Simulation summary

Crystal & Space group & Functional & Result \\
\hline
PtCu3 & Pm-3m & r²SCAN & mass density 12.81 g/cm3; energy above the lowest-energy combination of other phases -21 meV/atom; cohesive energy (E_coh) 4.50 eV/atom; density of states at the Fermi level 0.39 per eV per atom \\
Tl2CdCl4 & Fd-3m & r²SCAN+rVV10 & mass density 4.81 g/cm3; energy above the lowest-energy combination of other phases 106 meV/atom; cohesive energy (E_coh) 2.84 eV/atom \\